According to DFT-LDA, the (001) surface plane of monoclinic O₂Zr (5.2 Å thin film) (remark: doubtful: it includes the strain energy of another functional's geometry) has a surface formation energy of 1.82 J m⁻². Measurements on O2Zr (monoclinic, P21/c) find a mean surface energy of 3.4 J/m² (surface enthalpy, anhydrous surface, averaged over facets, calorimetry on nanoparticles).
According to GGA-PBE, the (112̄0) surface plane of ordered GaAs₀.₄Sb₀.₆ [#160] (8.4 Å thin film) (remark: doubtful: it includes the strain energy of another functional's geometry) has a surface formation energy of 0.42 J m⁻².
According to GGA-PBE, the (112̄0) surface plane of HfN₄Nb₂Ta [#156] (7.5 Å thin film) has a surface formation energy of 2.43 J m⁻².
According to PET-OMat-S (machine-learned potential), the (010) surface of In2GaAsSb2 [Imm2] (13.5 Å film) has a surface formation energy of 0.36 J m⁻².